First-principles data

Crystal & Space group & Case & Theory & Result \\
\hline
nickel monosilicide & - & (001)-oriented film, about 11 Å thick, with titanium in place of the outermost nickel & PBEsol & mean nearest-neighbour distance 2.286 Å; separation of the outermost nuclei along the surface normal 10.16 Å; distance from a substituted site to the nearest host atom in the film 2.527 Å \\
In2AlNAs2 & Imm2 & (100) surface, 7.7 Å film & PBE & mean nearest-neighbour distance 2.290 Å; slab thickness between the outermost nuclei 6.486 Å; smallest interatomic separation 1.852 Å \\
CuPt-ordered InGaAs2 & R3m & (11-20) surface, 4.2 Å film & PBEsol & mean nearest-neighbour distance 2.455 Å; slab thickness between the outermost nuclei 2.805 Å; smallest interatomic separation 2.399 Å \\
Mo3TiN2 & #44 & (0 1 0) surface plane, 4.2 Å slab & r2SCAN & mean nearest-neighbour distance 2.081 Å; slab thickness between the outermost nuclei 2.584 Å; smallest interatomic separation 2.034 Å \\
Al3GaP2Sb2 & #160 & (11-20) surface plane, 10.4 Å slab & PBE & mean nearest-neighbour distance 2.479 Å; slab thickness between the outermost nuclei 9.422 Å; smallest interatomic separation 2.325 Å \\
copper & - & (1 1 0) surface plane, 3.9 Å slab & PBE & mean nearest-neighbour distance 2.480 Å; slab thickness between the outermost nuclei 2.448 Å; smallest interatomic separation 2.448 Å \\
TiHf2C3 & #65 & (0 1 0) surface plane, 13.5 Å slab & PBEsol & mean nearest-neighbour distance 2.207 Å; slab thickness between the outermost nuclei 11.34 Å; smallest interatomic separation 2.097 Å \\
RuNi & #123 & (1 1 0) surface plane, 10.9 Å slab & r2SCAN & mean nearest-neighbour distance 2.515 Å; slab thickness between the outermost nuclei 8.991 Å; smallest interatomic separation 2.479 Å \\